Computed values

[SOGGA] LaC (I-43m, cubic): cell volume per atom = 28.2 Å³/atom
[DFT-PBEsol] ZrNbMo (Imma, orthorhombic): cell volume per atom = 18.6 Å³/atom
[r2SCAN-L] WNi₂ (Immm, orthorhombic): cell volume per atom = 12.3 Å³/atom
[DFT-PBEsol] Al2B4N3P3 (C222): cell volume per atom = 10.1 Å³/atom
[r2SCAN+D3(BJ)-ATM] MgZn4Se5 (I-4): cell volume per atom = 23.1 Å³/atom
[PET-OMAD-S (machine-learned potential)] WHfTaC₃ (Imm2, orthorhombic): cell volume per atom = 11.0 Å³/atom
[PET-OMat-S (machine-learned potential)] ScHfAl₄ (F-43m, cubic): cell volume per atom = 17.7 Å³/atom
[DFT-PBEsol] V₆AlGe (Pm-3, cubic): cell volume per atom = 13.2 Å³/atom